Simulation summary

Calculations on an ordered monolayer of the phosphonic acid C11H26NO3P (R-PO(OH)2 → RPO3H* + H*, R = 11-aminoundecyl, H* on a surface anion) on bare rutile TiO<sub>2</sub>(110) (3.49 molecules/nm², 2 per cell) with rev-vdW-DF2 (remark: this kind of calculation missed its lab check; sensitive to the slab's thickness; such tilts were far too large; protons moved, so the layer isn't quite the equation's product) yield an average cant angle of the tails, measured from the surface normal of 51.5 °.

Calculations on an ordered monolayer of the sulfonic acid C18H38O3S (R-SO3H → RSO3* + H*, R = octadecyl, H* on a surface anion) on clean wurtzite ZnO(10-10) (3.98 molecules/nm², 2 per cell) with rev-vdW-DF2 (remark: this kind of calculation missed its lab check; such tilts were far too large) yield an average cant angle of the tails, measured from the surface normal of 44.5 °.

Calculations on an ordered monolayer of the thiol C11H25NS (R-SH → RS* + ½ H2, R = 11-aminoundecyl) on bare Ir(111) (4.49 molecules per nm², 2 per cell) with rev-vdW-DF2 (remark: this kind of calculation missed its lab check; such tilts were far too large) yield an average cant angle of the tails, measured from the surface normal of 39 °.